Simulation summary

Calculations on ZrReSi (P-62m, #189) with DFT-r2SCAN yield an elastic constant (C11) of 407 GPa, an elastic constant (C12) of 138 GPa, an elastic constant (C13) of 143 GPa, an elastic constant (C33) of 334 GPa and an elastic constant (C44) of 165 GPa.
With DFT-r2SCAN, we obtain for La₂Ta₂O₇F₂ (C2/m, #12) an elastic constant (C44) of 53.9 GPa, an elastic constant (C55) of 27.7 GPa, an elastic constant (C66) of 56.7 GPa, an elastic constant (C15) of -21.1 GPa, an elastic constant (C25) of -9.6 GPa and an elastic constant (C35) of -30.2 GPa.
With r2SCAN+U, we obtain for KVOF₃ (C2/m, #12) an elastic constant (C11) of 48.5 GPa, an elastic constant (C12) of 13.7 GPa, an elastic constant (C13) of 23.5 GPa, an elastic constant (C22) of 115 GPa, an elastic constant (C23) of 21.1 GPa and an elastic constant (C33) of 57.1 GPa.
With DFT-r2SCAN, we obtain for Rb₂Sn(OH)₆ (R-3, #148) an elastic constant (C15) of -2.3 GPa.
With DFT-r2SCAN, we obtain for Sr2ScNbO6 (P21/c) an elastic constant (C11) of 277 GPa, an elastic constant (C12) of 109 GPa, an elastic constant (C13) of 112 GPa, an elastic constant (C22) of 277 GPa, an elastic constant (C23) of 90.6 GPa and an elastic constant (C33) of 284 GPa.
Calculations on Ti6TaMo2 (C2/m) with DFT-r2SCAN yield an elastic constant (C11) of 217 GPa, an elastic constant (C12) of 98.0 GPa, an elastic constant (C13) of 96.0 GPa, an elastic constant (C22) of 244 GPa, an elastic constant (C23) of 103 GPa and an elastic constant (C33) of 226 GPa.
With DFT-r2SCAN, we obtain for IrP₂O₇ (P-1, #2) an elastic constant (C11) of 159 GPa, an elastic constant (C12) of 52.3 GPa, an elastic constant (C13) of 62.6 GPa, an elastic constant (C22) of 104 GPa, an elastic constant (C23) of 70.4 GPa and an elastic constant (C33) of 120 GPa.
Calculations on Pd₂Au₃In₂ (C2/m, #12) with DFT-r2SCAN yield an elastic constant (C44) of 47.2 GPa, an elastic constant (C55) of 26.9 GPa, an elastic constant (C66) of 44.5 GPa, an elastic constant (C15) of -10.1 GPa, an elastic constant (C25) of 0.8 GPa and an elastic constant (C35) of 3.6 GPa.